Calculated properties

Li₂MnSiS₄ (space group I-4) was studied in r2SCAN meta-GGA, where its hull distance equals 6 meV per atom, its cohesive energy (E_coh) equals 4.06 eV atom⁻¹ and its mass density equals 2.33 g/cc. Within r2SCAN meta-GGA, V₂RhGe (space group P2₁/m) is found to have a n(V 3d) per atom summed over filled states of 3.9, an occupied V 3d band center relative to the Fermi level of -1.82 eV, a n(Rh 4d) per atom summed over filled states of 8.3, an occupied Rh 4d band center relative to the Fermi level of -3.33 eV, a n(Ge 4s) per atom summed over filled states of 1.4 and an occupied Ge 4s band center relative to the Fermi level of -9.90 eV. EuAg2GeSe4 (space group I222) was studied in r2SCAN+rVV10, where its average electron effective mass equals 0.40 m₀. Within r2SCAN meta-GGA, SrIrAl4Si2 (space group P4/mmm) is found to have an optical dielectric constant (real part, 633 nm) of 7.3 and an optical dielectric constant (imaginary part, 633 nm) of 18. Sr₂MgZn₂ (space group P4/mbm) was studied in r2SCAN meta-GGA, where its magnitude of the Mg quadrupole coupling constant equals 3.93 MHz, its Mg NQR frequency ν_NQR (highest line) equals 1.18 MHz, its electric field gradient (EFG) V_zz at zinc nuclei equals 3.47 ×10²¹ V/m², its η_Q(Zn) equals 0.53, its magnitude of the Zn quadrupole coupling constant equals 10.2 MHz and its Zn NQR frequency ν_NQR (highest line) equals 2.93 MHz. manganese triiodide (space group C2/m) was studied in r2SCAN+U+rVV10, where its DOS(E_F) (with SOC) equals 0.81 per eV per atom. Ba8Fe8O21 (space group P1) was studied in r2SCAN+U, where its volume per atom equals 14.4 Å³/atom. TaMo₄Si₃ (space group I4/mcm) was studied in r2SCAN meta-GGA, where its average interband ε₂ between 800 and 2500 nm equals 52. Within r2SCAN+U+rVV10, InGa2TiBr6 (space group P-1) is found to have a hull distance of 91 meV per atom and a mass density of 4.68 g/cc. Within r2SCAN+rVV10, Rb₃Pu₂HfS₆ (space group C2/m) is found to have a n(S 3p) per atom summed over filled states of 4.8 and an occupied S 3p band center relative to the Fermi level of -4.05 eV. Within r2SCAN meta-GGA, Nb₂CoB₂ (space group Immm) is found to have a magnitude of the Co quadrupole coupling constant of 13.9 MHz, a Co NQR frequency ν_NQR (highest line) of 2.93 MHz, an electric field gradient (EFG) V_zz at boron nuclei of 0.40 ×10²¹ V/m², a η_Q(B) of 0.48, a magnitude of the B quadrupole coupling constant of 0.391 MHz and a B NQR frequency ν_NQR (highest line) of 0.203 MHz. Within r2SCAN shifted to the HSE06 gap, CaRhF₅ (space group C2/c) is found to have a lowest photon energy with direct absorption coefficient α_dir ≥ 1 μm⁻¹ of 3.87 eV, a theoretical excess of the optical onset over the energy gap of 0.75 eV, a lowest photon energy with direct absorption coefficient α_dir ≥ 10 μm⁻¹ of 3.96 eV, a direct optical absorption coefficient α at λ = 589 nm of 0.00 per μm and a theoretical maximum power conversion efficiency of a 0.5 μm thick solar cell from direct absorption of 0.3 %. Within r2SCAN meta-GGA, hafnium phosphide (space group R3m) is found to have an electronic density of states at the Fermi level N(E_F) of 0.16 per eV per atom. Within r2SCAN meta-GGA, MgPt₉Ga₂ (space group P4/mmm) is found to have a ρλ product along the least favorable axis of 12.9 ×10⁻¹⁶ Ω m². Within r2SCAN+rVV10, Cs₂GeSiTe₄ (space group Fddd) is found to have a heat of formation of -0.58 eV atom⁻¹. CrNi₁₂In₃ (space group P4/mmm) was studied in r2SCAN meta-GGA, where its μ_Cr equals -2.33 μB. Within r2SCAN+rVV10, CaMg₅Sb₄ (space group P-3m1) is found to have a n(Sb 5s) per atom summed over filled states of 1.8, a Sb 5s-band center vs. VBM (occupied states) of -9.24 eV, a n(Sb 5p) per atom summed over filled states of 5.0 and a Sb 5p-band center vs. VBM (occupied states) of -2.29 eV. Hf₂AgZn₆ (space group P6/mmm) was studied in r2SCAN meta-GGA, where its heat of formation equals -0.17 eV atom⁻¹. Within r2SCAN meta-GGA, Y₃AlVS₇ (space group P6₃) is found to have an electron DOS effective mass of 2.7 m₀, an effective DOS N_c (T = 300 K) of 1.1e+20 cm⁻³, a gap to the next-higher conduction band in the same spin channel of 0.04 eV, a hole mass of 2.3 m₀, a m*_DOS,h of 4.7 m₀ and a VB effective density of states at 300 K of 2.5e+20 cm⁻³. ZrAgInSn (space group Pmmm) was studied in r2SCAN meta-GGA, where its bare intraband plasma frequency ħω_p equals 5.17 eV, its smallest eigenvalue of the unscreened plasma frequency tensor equals 4.75 eV, its lowest bulk plasmon energy equals 13.22 eV, its α_s (opaque sample) equals 43 %, its daylight transmittance of a 10 nm film equals 19 % and its width of the photon-energy range with hyperbolic dispersion equals 0.00 eV. Within r2SCAN meta-GGA, Ba₂PbIrO₆ (space group C2/m) is found to have an antiferromagnetic ordering temperature of 61 K, a magnetic transition temperature from mean-field theory (MFT) of 90 K, a Curie–Weiss temperature of -164 K, a magnon energy bandwidth of 23 meV, a largest spin-wave velocity of 15 km/s and a spin-wave velocity along the slowest direction of 6.5 km/s. Within r2SCAN meta-GGA, γ-barium pentafluoroaluminate (space group P2₁) is found to have a shear modulus μ of 24.8 GPa, a Young's modulus E of 65.5 GPa, a Poisson's ratio of 0.32, a mass density of 4.59 g/cc, a bulk modulus under hydrostatic loading of 57.2 GPa and an elastic anisotropy index Aᵁ of 0.55. In experiments on BaAlF5 (α, orthorhombic, P212121), the density is 4.53 g/cm³ (powder). Within r2SCAN meta-GGA, inverse perovskite Nd₃InN is found to have an optical dielectric constant (real part, 633 nm) of 3.5 and an optical dielectric constant (imaginary part, 633 nm) of 33. HfRhCu (space group Cmcm) was studied in r2SCAN meta-GGA, where its shear modulus μ equals 56.9 GPa, its Young's modulus E equals 154 GPa, its Poisson's ratio equals 0.36, its mass density equals 12.1 g/cc, its bulk modulus under hydrostatic loading equals 178 GPa and its elastic anisotropy index Aᵁ equals 0.23.